compound & system & method & remark & ν̃_harm [cm⁻¹] & harmonic vibrational frequency upon H-to-D isotopic substitution [cm⁻¹] \\
\hline
OH-terminated α-cristobalite SiO$_{2}$(101) with 4.9 single Si-OH groups per nm² & band of the O-H stretch of weakly hydrogen-bonded OH bonded to Si (the lower in wavenumber of 2 such; one mode per cell) at the reacting site after the step O-SiMe3* + MoO2Cl2 → O-MoO2Cl* + SiMe3Cl (earlier: SiMe3(NMe2) binds at O-H and loses NMe2 as HNMe2), 1.6 nm² cell & r2SCAN+rVV10 & such values missed their lab check in r2SCAN+rVV10; the product may have lower forms & 3740 & 2724 \\